Calculated properties

## CsTlRuH6 (F-43m)
r2SCAN meta-GGA results
E_form: 0.27 eV per atom

## orthorhombic CaCuP (Amm2)
r2SCAN meta-GGA results
E_form: -0.96 eV per atom

## Hf4Pt4TlInSb2 (I-4)
PET-OMat-S+D3(BJ) (machine-learned potential) results
E_form: -0.82 eV per atom

## tetragonal Bi4CsKMg4Na2 (I4mm)
WC results
remark: doubtful: it includes the strain energy of another functional's geometry
E_form: -0.48 eV per atom